Simulation summary

gas-phase ligand exchange Ru(CH3)Cp(CO)2 + Al(CH3)3 → Ru(CH3)2(CO)2 + Al(CH3)2Cp by ωB97X-D3(BJ) => TS entropy at 298 K and 1 bar relative to separated reactants (singlet pathway, step 1 of 2) -190.2 J/(mol K), zero-point vibrational energy (ZPVE) of the transition state relative to the separated reactants for singlet step 1 of 2 4.0 kJ mol⁻¹
gas-phase reaction Ru(C2H5)Cp(CO)2 + SiF(OH)(OSiH3)2 → Ru(OSiF(OSiH3)2)Cp(CO)2 + C2H6, second reactant: a molecular model of a silanol beside a fluoride; surface modeled: silica by ωB97X-D3(BJ) => TS entropy at 298 K and 1 bar relative to separated reactants (singlet pathway, step 1 of 2) -216.1 J/(mol K), zero-point vibrational energy (ZPVE) of the transition state relative to the separated reactants for singlet step 1 of 2 -6.8 kJ mol⁻¹
gas-phase silylation Cu(dmap)2 + SiHCl3 → Cu(SiCl3)(dmap) + Hdmap, Hdmap: 1-dimethylamino-2-propanol, dmap: 1-dimethylamino-2-propoxide by ωB97X-D3(BJ) => transition-state entropy at 298 K and 1 bar (relative to the separated reactants, doublet path, step 1 of 2) -180.9 J/(mol K), zero-point contribution to the transition-state enthalpy (relative to the separated reactants, doublet path, step 1 of 2) -3.2 kJ/mol
the gas-phase ligand exchange Cu(acac)2 + Al(C2H5)3 → Cu(C2H5)(acac) + Al(C2H5)2(acac), acac: acetylacetonate by ωB97X-D3(BJ) => transition-state entropy at 298 K and 1 bar (relative to the separated reactants, doublet path, step 2 of 2) -217.1 J/(mol K), zero-point contribution to the transition-state enthalpy (relative to the separated reactants, doublet path, step 2 of 2) 8.9 kJ/mol
gas-phase reaction CoCp2 + Si(OH)3(Si(OH)3) → Co(Si(OH)3)Cp + Si(OH)3(cyclo[CHCHCHCHCH]), second reactant: a molecular model of an oxygen vacancy, which is an Si-Si bond; surface modeled: silica by ωB97X-D3(BJ) (remark: another of the model's groups binds in the highest saddle, which may lie too low) => transition-state entropy at 298 K and 1 bar (relative to the separated reactants, doublet path, step 2 of 2) -220.7 J/(mol K), zero-point contribution to the transition-state enthalpy (relative to the separated reactants, doublet path, step 2 of 2) 12.7 kJ/mol
gas-phase oxygen transfer Rh(MeCp) + N2O → RhO(MeCp) + N2 by ωB97X-D3(BJ) (remark: spin-contaminated) => relative entropy of the transition state with respect to the separated reactants at 298 K and 1 bar, singlet pathway -163.0 J/(mol K), zero-point energy correction to the transition-state enthalpy relative to separated reactants, singlet pathway 0.1 kJ mol⁻¹
gas-phase conversion of IrF6 to Ir(PH2)F5 via protonolysis by PH3 with release of HF by ωB97X-D3(BJ) => transition-state entropy at 298 K and 1 bar (relative to the separated reactants, quartet path, step 1 of 2) -96.9 J/(mol K), zero-point contribution to the transition-state enthalpy (relative to the separated reactants, quartet path, step 1 of 2) -0.6 kJ/mol
metathesis reaction IrCl(CO)3 + SiH(CH3)3 → IrH(CO)3 + SiCl(CH3)3 in the gas phase by ωB97X-D3(BJ) => TS entropy at 298 K and 1 bar relative to separated reactants (singlet pathway, step 1 of 2) -187.8 J/(mol K), zero-point vibrational energy (ZPVE) of the transition state relative to the separated reactants for singlet step 1 of 2 3.5 kJ mol⁻¹
gas-phase reaction of MoI4 with N2H4 giving the oxidative-addition product Mo(NH2)2I4 by ωB97X-D3(BJ) (remark: spin-contaminated) => TS entropy at 298 K and 1 bar relative to separated reactants (singlet pathway, step 1 of 2) -171.0 J/(mol K), zero-point vibrational energy (ZPVE) of the transition state relative to the separated reactants for singlet step 1 of 2 8.0 kJ mol⁻¹